InGaZnO4 (R3m) containing 3.1×10²¹ cm⁻³ of H_O defects (6.25% of O sites), crystal with Ga and Zn in separate layers, periodic array of neutral dopants, site beside 1 Ga and 3 Zn, at the undoped r2SCAN lattice, no spin-orbit coupling
functional: LAK on r²SCAN geometries
remark: not checked against measurements
Fermi velocity relative to that of the undoped band, corrected for supercell zone folding: 0.79
Bloch character of the unfolded band at the Fermi energy: 73 %
H-projected weight of the band at EF: 1.2 %
contribution of the replaced host atom to the band at the Fermi surface before doping: 2.6 %

amorphous Al2O3, reaction Al-O + HF → Al-F + H-O of one molecule with one Al-O bond, at one 1.79 Å bond picked as typical, with the attacked Al bonded to 4 O, and the leaving O to 3 Al at angles of 125° and 134° to the bond
functional: r²SCAN+rVV10
remark: this method missed its lab check on reaction energies; a learned potential made the glass; other bonds change too; the search is unsure in glasses with a metal; the molecule falls apart with no barrier; the attacked bond doesn't fully break
reaction energy ΔE referenced to the isolated molecule and the bare glass, negative if favorable: -1.03 eV

amorphous multicomponent oxide with In, Ga and Zn cations in a mole ratio of 1:1:4, Ga atom (bonded to 4 O; 3.88 Å from the defect) at interstitial H (charge -1; as H on metal; nearest metals Zn at 1.6 Å, Zn at 1.7 Å, Zn at 2.9 Å, Ga at 3.2 Å and In at 3.5 Å)
functional: LAK on r²SCAN geometries
remark: such values missed their lab check; a learned potential made the glass; usually not the lowest form at this charge; includes a lasting rearrangement of the glass
⁷¹Ga quadrupole coupling constant (C_Q): -14.8 MHz

single layer of MoS2 in which 5.7 sulfur atoms per nm² have each been exchanged for 2 O, 1.40 nm² slab cell
functional: HSE06//r²SCAN+rVV10
remark: a rebuilt layer, which a real surface needn't reach
Ev of the slab relative to E_vac: -7.61 eV
absolute conduction band edge energy of the slab (vacuum scale): -6.44 eV

F-covered W(110) at a coverage of 7.1 F atoms/nm², starting from the clean surface, reaction 1/2 F2(g) → F(surface), 0.85 nm² slab cell
functional: RPBE//r²SCAN+rVV10
remark: r2SCAN+rVV10 missed its lab check
mean differential reaction energy over the range from zero to this coverage: -3.55 eV
average reaction energy from 4.7 per nm² to this coverage: -3.65 eV

Bi8Ni8SI (P4), relaxed using the r2SCAN functional
functional: HSE06
Sharvin conductance per unit area through the (001) plane: 0.435 ×10¹⁵ S/m²
Sharvin conductance per unit area through the (100) plane: 0.137 ×10¹⁵ S/m²
Sharvin conductance per unit area through the (110) plane: 0.144 ×10¹⁵ S/m²
Sharvin conductance per unit area through the (101) plane: 0.404 ×10¹⁵ S/m²
Sharvin conductance per unit area through the (111) plane: 0.380 ×10¹⁵ S/m²

ZrO2 in the tetragonal P42/nmc phase with 3.12% tellurium substitution on the cation sublattice, zero stress, one Zr31TeO64 special quasirandom structure (SQS)
functional: r²SCAN+rVV10
remark: this method missed its lab check
energy referenced to the polar Pca21 structure: 38.1 meV per formula unit

diamond (C), hydrogen interstitial (H_i), charge state q = 0, spin S = 1/2
functional: PBEsol
remark: from a small supercell, whose images affect the defect strongly
on-site IFC of H (softest axis): 3.4 eV/Å²
on-site force constant of H along the intermediate principal axis: 3.4 eV/Å²
on-site force constant of H along the stiffest direction: 28.4 eV/Å²

pristine TiN (100) facet, surface Ti atom (bonded to 5 N, and to F of the adsorbate; level with the adsorbate-free surface's top heavy atom; one of 4 alike) beside the adsorbed product of the step MoF6 → MoF5* + F*, coverage 0.86 × 10¹⁴ cm⁻²
functional: RPBE ΔSCF on r²SCAN+rVV10 geometries
remark: its lab check passed, but had no case like this; the program warned about the relaxation's electronic state; may be in another magnetic state; the product may have lower forms; may include a change of magnetic state
EB(Ti 2p3/2) − EB(substrate Ti 2p3/2): -0.30 eV

one Sb adatom on pristine θ-TaN(0001) with Ta termination
functional: RPBE
remark: the same calculation in r2SCAN+rVV10 missed its lab check on barriers
Ea for hopping along the fast-diffusion direction: 0.465 eV

3C-SiC, substitutional lead impurity at the silicon site (PbSi), neutral point defects, number density 1·10²⁰ cm⁻³
functional: HSE06 (partly with r²SCAN force constants) + T-matrix and Boltzmann transport
remark: the same calculation in r2SCAN missed its lab check; from a small supercell, whose images affect the defect strongly
⟨τph-def⁻¹⟩ at 2 THz (mass difference only): 4.6 ns⁻¹
⟨τph-def⁻¹⟩ at 3 THz (mass difference only): 68 ns⁻¹
⟨τph-def⁻¹⟩ at 4 THz (mass difference only): 880 ns⁻¹
⟨τph-def⁻¹⟩ at 6 THz (mass difference only): 120 ns⁻¹
⟨τph-def⁻¹⟩ at 8 THz (mass difference only): 64 ns⁻¹
⟨τph-def⁻¹⟩ at 12 THz (mass difference only): 64 ns⁻¹

formation of [PbF3]⁻ from [PbF2(H2O)] and F⁻ in water with release of H2O
functional: LC-ωPBE-D3(BJ)/SMD//B3LYP-D4 with no outer waters
remark: the same calculation in ωB97M-V/SMD missed its lab check; the method's mean absolute error on like measurements is 8.8 log units
log10 K_assoc at T = 25 °C: 11.4

reaction Mo(N(CH3)2)* → Mo(CH3NCH2)* + H* on Si-terminated hexagonal MoSi2(10-11)
functional: rev-vdW-DF2
remark: this method missed its lab check; the surface itself rearranges; the barrier may be too low, as DFT didn't follow the whole path
energy barrier for the surface reaction from the adsorbed initial state: 0.72 eV

NaCl-type LaS
functional: PBEsol + Boltzmann transport with electron-phonon scattering
remark: the same calculation in r2SCAN missed its lab check on Hall coefficients for a constant mean free path; without dispersion, so weakly bound layers or chains may lie too far apart
low-field ordinary Hall constant at 295 K (positive if hole-like): -2.83 ×10⁻¹⁰ m³/C
Hall mobility limited by electron-phonon scattering at T = 295 K: 21 cm2/V·s

an isolated pair of neutral F and Ni atoms, lowest electronic state found, relative to the separate atoms
functional: scalar-relativistic PBE0
remark: not checked against measurements
interaction energy at a separation of 0.125 Å: 12016.7 eV
interaction energy at a separation of 0.15 Å: 8656.5 eV
interaction energy at a separation of 0.2 Å: 4902.0 eV
interaction energy at a separation of 0.25 Å: 3054.4 eV
interaction energy at a separation of 0.3 Å: 2049.8 eV
interaction energy at a separation of 0.35 Å: 1417.0 eV

η-TiNi3 (P63/mmc), r2SCAN structure
functional: HSE06 + Boltzmann transport with a constant mean free path
remark: not checked against measurements
transverse ordinary magnetoresistance Δρ/ρ0 (three-axis mean, B × mean free path = 100 T·nm): 0.64 %
transverse ordinary magnetoresistance Δρ/ρ0 (three-axis mean, B × mean free path = 1000 T·nm): 35 %
longitudinal orbital magnetoresistance Δρ/ρ at Bℓ = 100 T nm, averaged over three axes: 0.086 %
longitudinal orbital magnetoresistance Δρ/ρ at Bℓ = 1000 T nm, averaged over three axes: 2.4 %

bare ruthenium(0001), reaction MoO2Cl2 → MoO2Cl* + Cl* at a full inhibitor layer of acetylacetone (enol) (bound by Hacac → C5H7O2* + ½ H2; 2.5 per nm²), in-plane cell area 1.57 nm²
functional: r²SCAN+rVV10
remark: not checked against measurements; the top may be a constrained point on the way into the layer
ΔE‡ relative to the separated reactants: -0.55 eV

monoclinic HfO2, cobalt interstitial (Co_i), N↑ − N↓ equivalent to 0 μB at q = -1 and 1 μB at q = -2
functional: DD-r²SCAN
remark: one charge is never the lowest (negative U); from an extrapolated curve; such values missed their lab check
Franck–Condon shift dFC in charge state -2, from the geometry of charge state -1: 1.27 eV

amorphous carbon-doped silicon oxide (SiCOH) with a methyl/Si molar ratio of one third (represented by Si30C10O55H30), reaction Si-CH3 + H2O → Si-OH + CH4 of one molecule with one Si-CH3 bond, minimum over the sampled bonds of this type
functional: PBE0-D3(BJ) on r²SCAN+rVV10 geometries
remark: the same calculation in r2SCAN+rVV10 missed its lab check on reaction energies; the glass is a bond-switching model
reaction energy (relative to the gas-phase molecule and pristine glass, by-product in the gas phase, negative if exothermic): -1.30 eV

gas-phase reaction Si(CH3)3(N(CH3)2) → SiH(CH3)3 + CH3NCH2
functional: optB88-vdW//PBE0-D3(BJ)
remark: not checked against measurements
reaction enthalpy at 298 K: 136.1 kJ/mol

CrH + H channel of gas-phase CrH2 dissociation
functional: B2GP-PLYP-D3(BJ)//ωB97X-D3(BJ)
remark: not checked against measurements
dissociation energy at 0 K: 1.94 eV

β-Ga2O3 (C2/m) with Cl on 1.11% of the O sites (6.3×10²⁰ cm⁻³), periodic array of neutral dopants, site beside 3 Ga (1 of them tetrahedral), at the undoped r2SCAN lattice, no spin-orbit coupling
functional: TASK on r²SCAN geometries
remark: the same calculation in HSE06 missed its lab check
calculated dopant-induced band-gap change ΔEg between host-derived band edges: -0.022 eV

Nb, vacancy-assisted diffusion of substitutional silver on niobium sites, path: the lowest for long-range travel
functional: r²SCAN
migration energy ΔEm: 0.65 eV

electron-impact cracking of IrCl(CO)3 gas to IrCl(CO)2⁺ + CO + 2e⁻
functional: r²SCAN-D4//ωB97X-D3(BJ)
remark: not checked against measurements
thermochemical threshold at 0 K: 10.99 eV